Simulation summary

Q: What does TASK give for Na2LiCa3Mg3Sb2AsTe3 in P31m, trigonal?
A: The calculated TASK lowest direct band gap minus fundamental band gap is 0.36 eV.